Q: What does DFT (r2SCAN) give for ZrTa2C3 (C2/c)?
A: The bulk modulus is 302 GPa.

Q: What does DFT (r2SCAN) give for LiTi13Al26 (Pmmm)?
A: The bulk modulus is 112 GPa.

Task: estimate the DFT (r2SCAN) result for CaSn (Cmcm).
Answer: bulk modulus 42 GPa

Task: estimate the DFT (r2SCAN) result for PdTi2AsTe2 (R-3m).
Answer: bulk modulus 99 GPa

Task: estimate the r2SCAN+rVV10 result for K2PbSnCl6 (P21/c).
Answer: bulk modulus 22 GPa

Task: estimate the DFT (r2SCAN) result for HfPd5Bi2 (I4/mmm).
Answer: bulk modulus 50 GPa

Q: What does DFT (PBEsol) give for La2CoCu2 (Cmcm)?
A: The bulk modulus is 69 GPa.

Task: estimate the DFT (r2SCAN) result for MgAl2Si10O24 (Cm).
Answer: bulk modulus 37 GPa